Computed values

HSE06 gives a vacancy–Ba defect pair (V_O–Ba_Hf) in baddeleyite-type HfO2 (charge -3, spin 1/2, on the O site with 3 Hf at a mean 2.08 Å, about C1 symmetry, nucleus: Hf with 6 O at 2.02 to 2.32 Å, 3.25 Å from the atom with the most spin) (remark: hardly checked against measurements for such a metal; the orbital term is left out, and may be large; the isotropic part lacks core polarization) a ¹⁷⁷Hf A-tensor eigenvalue of smallest magnitude of 2.26 MHz, a ¹⁷⁷Hf principal hyperfine coupling constant (middle by magnitude) of 10.0 MHz and a ¹⁷⁷Hf principal hyperfine coupling constant (largest in magnitude) of 18.7 MHz.